Calculated properties

Crystal, Case, Functional, Ground-state partial charge on O from Bader analysis [e], "Final-state partial charge on O from Bader analysis, including the charge of the core hole [e]"
surface-hydroxylated m-HfO2(-111) (2.3 OH_t and 2.3 OH_br per nm²), "surface O atom (bonded to 3 Hf, and to N of the adsorbate; 1.2 Å below the adsorbate-free surface's top heavy atom) beside intact adsorbed NH, adsorbed at an areal density of 0.76/nm²", r2SCAN on r2SCAN+rVV10 geometries, -0.95, -0.57